Calculated properties

S-decorated O vacancy near the interface of amorphous HfO2 on amorphous InGaZn4O7, 0.2 Å into the a-HfO2 from interface 1
functional: DFT (r2SCAN)
remark: one site in one model; the passivant doesn't stay bonded at the defect; the defect moves or rebonds away from this site; includes a wider rearrangement of the stack; an unsure charge correction; its depth differs with its charge; the same calculation in HSE06 missed its lab check
transition level above valence band of amorphous InGaZn4O7 (+6/+4): 1.31 eV

interstitial oxygen near the interface between amorphous Al2O3 and the underlying amorphous InGaZn4O7, 0.1 Å inside a-Al2O3 from interface 1, coordinated by 2 O (q = +2) or by 2 Al and 3 Zn (q = -2)
functional: TASK
remark: one site in one model; a metastable level in HSE06; the glass itself may hold the carrier; the defect moves or rebonds away from this site; not converged with the cell's size; its depth differs with its charge; the same calculation in HSE06 missed its lab check
transition level above valence band of amorphous InGaZn4O7 (+2/-1): 0.02 eV